First-principles data

[r2SCAN+rVV10] tantalum platinum telluride (Ta2PtTe6) (C2/m): electron occupation of the 5p subshell per tellurium atom = 4.2, occupied Te 5p band centre relative to E_F = -3.18 eV